Calculated properties

Compound; Space group; Theory; Result
CaLiSn; I4/mmm; PET-OMAD-S (machine-learned potential); bulk modulus 33 GPa
PbZn3Se2Te2; Amm2; DFT-PBEsol; "hole mass (harmonic mean over directions) 0.529 m_e; shear modulus (Hill average) 18.59 GPa; Young's modulus (Hill average) 49.08 GPa; Poisson's ratio (Hill average) 0.320; longitudinal speed of sound in a polycrystal 3.366 km/s"